formula	symmetry	functional	elastic constant C44 [GPa]	Poisson's ratio (Hill average)	longitudinal speed of sound in a polycrystal [km/s]	transverse speed of sound in a polycrystal [km/s]	elastic Debye temperature [K]
Mn$_3$Fe$_3$Ni$_4$	P4/mmm, No. 123	PET-OMat-S (machine-learned potential)	128.2	0.188	5.109	3.168	465.5